Simulation summary

r2SCAN+U+rVV10 run on Cs3Mo2Cl9 (P63/mmc) finished: electron density of states mass = 5.5 m_e, effective density of conduction states at 300 K = 3.3e+20 per cm³, distance to the next conduction band of its spin = 0.00 eV, hole mass = 6.5 m_e, hole density of states mass = 8.2 m_e, effective density of valence states at 300 K = 5.9e+20 per cm³
r²SCAN run on Ba2CaAu3Sn4 (P-4m2) finished: elastic constant (C11) = 77.9 GPa, elastic constant (C12) = 36.5 GPa, elastic constant (C13) = 44.4 GPa, elastic constant (C33) = 80.6 GPa, elastic constant (C66) = 24.6 GPa